Calculated properties

According to DFT-PBEsol, K4OBrI (I4mm) has a ΔEf of -1.47 eV/atom.

At the MACE-MPA-0 (machine-learned potential) level, CuHfNbRu (#47) shows a lowest optical phonon frequency at Γ (imaginary shown as negative) of -51.63 cm-1.

According to DFT-PBEsol, Pt2RhSn (#123) has a cell volume per atom of 15.6 A^3/atom.

According to DFT-PBEsol, CMgN2 (#194) (+6.75% shear strain between [1-100] and [0001]) (remark: without LO-TO splitting) has a top zone-centre optical mode of 2250 cm-1.